Calculated properties

Calculations on a nanosheet of orthorhombic CoTeBr in Pmmn, no. 59 (layer count 1) with HSE06 hybrid DFT yield a work function Φ of 6.5 eV. Calculations on the (001) face of orthorhombic Hf2NiC in Cmcm, no. 63 (d_slab = 10.1 Å) with BLYP yield a work function Φ of 2.9 eV. With HSE06 hybrid DFT, we obtain for a (110)-oriented film of HfZrCSi (thickness t ≈ 12 Å (ordered-cell indices), Ge substitution at the outermost Si sites) a work function Φ of 4.7 eV. Calculations on the (100) surface of ScGeO in P4/nmm (9.2 Å film) with HSE06 hybrid DFT yield a work function Φ of 3.6 eV. Calculations on the (001) face of tetragonal PtCu in I41/amd, no. 141 (d_slab = 3.8 Å) with TM yield a work function Φ of 5.3 eV. With HSE12s, we obtain for the (001) face of tetragonal NiFe in I41/amd, no. 141 (d_slab = 12.4 Å) (remark: doubtful) a work function Φ of 4.1 eV. With WC, we obtain for a (100) film of Y8Ag2Ga (about 8 Å thick (on the ordered crystal's own axes)) a work function Φ of 2.7 eV. With DFT (PBEsol), we obtain for a (0001)-oriented film of HfTa2Nb2 (thickness t ≈ 10 Å (ordered-cell indices), V substitution at the outermost Ta sites) a work function Φ of 4.2 eV.